Computed values

formula & symmetry & case & functional & remark & result \\
\hline
Mg$_{6}$TiO$_{8}$ & Fm$\bar{3}$m, No. 225 & antimony substitutional on magnesium (SbMg), substituted fraction x = 1/24 & MS-B86bl & - & calculated largest E$_{g}$ near the Fermi energy 2.138 eV; calculated energy gap between occupied and unoccupied states 0.000 eV \\
wurtzite-derived Zn$_{3}$MoN$_{4}$ & - & carbon substitutional on nitrogen (CN) (site 2 of 3), substituted fraction x = 1/16 & vdW-DF-cx & - & total spin moment per cell 0.960 Bohr magnetons; maximum local spin moment 0.356 Bohr magnetons \\
Ta$_{2}$NbVO$_{10}$ & Amm2, No. 38 & titanium substitutional on tantalum (Ti$_{Ta}$) (site 1 of 2), substituted fraction x = 1/4 & DFT-PBEsol & - & ΔE$_{sub}$ 1.81 eV \\
Ca4AgCuN2 & Amm2 & (010) surface, 3.5 Å film & optB88-vdW & doubtful: it includes the strain energy of another functional's geometry & E$_{surf}$ 0.99 J m-2 \\
(11$\bar{2}$0)-oriented Pt$_{2}$Ag surface & P$\bar{3}$m1, No. 164 & 12.4-Å-thick slab & optB88-vdW & - & work function 5.17 eV \\
ZrNi$_{3}$Ge$_{2}$ & P6$_{3}$/mmc, No. 194 & neutral zirconium monovacancy (VZr), supercell size: 36 atoms & DFT (LDA) & - & DOS near E$_{F}$ (about ±0.4 eV) 0.631 states/eV per atom \\
Fe$_{4}$Co$_{5}$Al$_{3}$ & Imm2, No. 44 & - & DFT-r2SCAN & - & volume per atom 11.5 Å³/atom \\
Ho$_{2}$SbO$_{2}$ & I4/mmm, No. 139 & - & mBEEF & - & magnetic moment per atom 1.58 μB/atom \\